Calculated properties

Compound & System & Functional & Remark & Result \\
\hline
isolated neutral Cu–Hg atom pair & energetically lowest electronic state obtained & scalar-relativistic r2SCAN & - & highest occupied orbital energy (2.4 Å apart) -4.62 eV \\
hydroxylated (0001) surface of wurtzite-type ZnO, bearing 5.6 bridging OH groups per square nanometre & reaction O-GaEt2* + H2O → O-GaEt(OH)* + C2H6 (co-reactant's ligand exchange; following O-H* + GaEt3 → O-GaEt2* + C2H6; the grafted Ga is bonded to one O and one OH of the surface), cell cross-section 1.08 nm² parallel to the surface & HSE06-D3(BJ)//r2SCAN+rVV10 & r2SCAN+rVV10 missed its lab check on barriers; a higher saddle may lie on the way; the barrier may be largely the molecule's release from another site; the polar slab has an unscreened field; the saddle covers only a later part of the step & activation barrier (from the adsorbed state) 1.62 eV; transition-state energy (relative to the separated reactants) 0.20 eV; reverse barrier (from the adsorbed products) 1.49 eV \\
amorphous Al2O3 surface with an OH density of 7.2 nm⁻² & reaction O-H* + Mo(NtBu)2(NMe2)2 → O-Mo(NtBu)2(NMe2)* + HNMe2 (Mo(NtBu)2(NMe2)2 = bis(tert-butylimido)bis(dimethylamido)molybdenum) at a full inhibitor layer of (dimethylamino)trimethylsilane (bound by SiMe3(NMe2) + H* → SiC3H9* + C2H7N; 2.7 per nm²), less one molecule per cell,, cell footprint 1.11 nm² & rev-vdW-DF2//r2SCAN+rVV10 & not checked against measurements; a surface atom is drawn up, over an unknown barrier; one patch of a glass that a learned potential made; the slab has a lower form & reaction energy (from the separated reactants to the adsorbed products) -0.73 eV; reaction energy (from the separated reactants to the separated products) -0.53 eV \\
AlCl* → Al* + Cl* on W(110) & - & harmonic transition-state theory on r2SCAN+rVV10//rev-vdW-DF2 & the same calculation in rev-vdW-DF2 missed its lab check on barriers; DFT didn't follow the whole path & log10 of the forward rate constant in s⁻¹ (200 °C) 6.9; log10 of the forward rate constant in s⁻¹ (300 °C) 7.8; log10 of the forward rate constant in s⁻¹ (400 °C) 8.5; log10 of the backward rate constant in s⁻¹ (300 °C, per site at unit coverages) 6.9; log10 of the reaction probability per collision from the gas (300 °C) 0.0 \\